{"compound": "Bi/K co-doped perovskite BaZrO3 (1 Bi_Ba + 1 K_Ba per 8 f.u.)", "system": "most stable of the arrangements considered, mechanically free, symmetry Pm", "method": "r2SCAN+rVV10", "remark": "not checked against measurements", "effective coordination number of K": 11.0, "largest displacement of K from its ideal site [Å]": 0.09, "mean bond length of Bi [Å]": 2.353, "shortest bond of Bi [Å]": 2.300, "effective coordination number of Bi": 4.9, "largest displacement of Bi from its ideal site [Å]": 0.71}